Simulation summary

## a-SiO₂ with 4.1 F atoms/nm², etch step (*O)SiF3 + CHF3(g) → *OCHF2 + SiF4(g) (CHF3 breaking the last Si-O back bond; once the site has reacted with 1 HF), initial coordination shell of the reacting Si: 3 F at 1.56, 1.57 and 1.57 Å plus 1 O at 1.61 Å, scissile bond 1.61 Å, supercell area 1.45 nm²
r2SCAN+rVV10 results
remark: one edge is a state of the slab's back; one patch of a glass that a learned potential made; one site of one small amorphous model; the surface is metastable, as it has a lower form
slab HOMO energy vs. vacuum before the reaction step: -8.87 eV
energy of the lowest unoccupied state of the initial slab, referenced to vacuum: -2.41 eV
E_HOMO of the reacted slab (E_vac = 0, any gas product removed): -8.96 eV

## bare Si(100)-p(2×2) buckled-dimer surface, in-plane supercell area: 1.18 nm2
HSE06//r2SCAN+rVV10 results
E_VBM − E_vac of the slab: -5.50 eV
conduction band edge position of the slab vs. vacuum: -4.79 eV